DFT results

Within DD-r2SCANH with spin-orbit coupling, ordered Hg0.25Zn0.75Te (Pmn21) is found to have a calculated band gap of 1.5 eV.
Within r2SCAN+rVV10, Na6Mg(SO4)4 (C2) is found to have a calculated band gap of 6.1 eV.